{"compound": "Nb2CuZn3Ga2", "space_group": "No. 69", "system": "spin-orbit: if heavy", "method": "DFT (r2SCAN)", "phonon-limited resistivity at 300 K along the best direction in r2SCAN, with any correction for spin-orbit coupling [μΩ cm]": 9.32, "ratio of the highest to the lowest resistivity by direction in r2SCAN, with any correction for spin-orbit coupling": 1.36, "phonon-limited resistivity at 77 K by Ziman's formula in r2SCAN, with any correction for spin-orbit coupling [μΩ cm]": 1.38, "rise of the phonon-limited resistivity with temperature at 300 K in r2SCAN, with any correction for spin-orbit coupling [% per K]": 0.371, "Drude lifetime of the electrons at 300 K in r2SCAN, with any correction for spin-orbit coupling [fs]": 22.7, "plasma energy in r2SCAN, with any correction for spin-orbit coupling [eV]": 4.55}
{"compound": "Mg3Rh4Al", "space_group": "No. 229", "system": "spin-orbit: if heavy", "method": "DFT (r2SCAN)", "phonon-limited resistivity at 300 K along the best direction in r2SCAN, with any correction for spin-orbit coupling [μΩ cm]": 4.10, "ratio of the highest to the lowest resistivity by direction in r2SCAN, with any correction for spin-orbit coupling": 1.00, "phonon-limited resistivity at 77 K by Ziman's formula in r2SCAN, with any correction for spin-orbit coupling [μΩ cm]": 0.61, "rise of the phonon-limited resistivity with temperature at 300 K in r2SCAN, with any correction for spin-orbit coupling [% per K]": 0.369, "Drude lifetime of the electrons at 300 K in r2SCAN, with any correction for spin-orbit coupling [fs]": 29.9, "plasma energy in r2SCAN, with any correction for spin-orbit coupling [eV]": 6.32}
{"compound": "ZrN", "space_group": "P63/mmc", "system": "spin-orbit: if heavy", "method": "DFT (r2SCAN)", "phonon-limited resistivity at 300 K along the best direction in r2SCAN, with any correction for spin-orbit coupling [μΩ cm]": 18.28, "ratio of the highest to the lowest resistivity by direction in r2SCAN, with any correction for spin-orbit coupling": 2.63, "phonon-limited resistivity at 77 K by Ziman's formula in r2SCAN, with any correction for spin-orbit coupling [μΩ cm]": 2.13, "rise of the phonon-limited resistivity with temperature at 300 K in r2SCAN, with any correction for spin-orbit coupling [% per K]": 0.458, "Drude lifetime of the electrons at 300 K in r2SCAN, with any correction for spin-orbit coupling [fs]": 29.0, "plasma energy in r2SCAN, with any correction for spin-orbit coupling [eV]": 2.33}
{"compound": "ScAl3", "space_group": "No. 166", "method": "DFT (r2SCAN)", "phonon-limited resistivity at 300 K along the best direction in r2SCAN, with any correction for spin-orbit coupling [μΩ cm]": 16.50}
{"compound": "Ti2B2C", "space_group": "No. 166", "method": "DFT (r2SCAN)", "phonon-limited resistivity at 300 K along the best direction in r2SCAN, with any correction for spin-orbit coupling [μΩ cm]": 8.49}